Computed values

Calculations on an O vacancy near the interface of monoclinic HfO2(001) on amorphous SiO2 (3.4 Å into the monoclinic HfO2 from interface 1, at a site bonded to 3 Hf) with HSE06 (remark: one site in one model; a metastable level; the defect moves or rebonds away from this site; a nearby site is lower; a lower state of another sort isn't counted; this method missed its lab check) yield a Fermi level above the monoclinic HfO<sub>2</sub> VBM at which charge states +2 and +1 have equal formation energy of 4.75 eV, a (+2/+1) CTL below the CBM of m-HfO<sub>2</sub> of 0.93 eV, an ε(+2/+1) − E<sub>VBM</sub>, a-SiO<sub>2</sub> of 5.30 eV and a thermodynamic transition level (+2/+1), energy below the conduction band minimum of amorphous SiO<sub>2</sub> of 2.17 eV.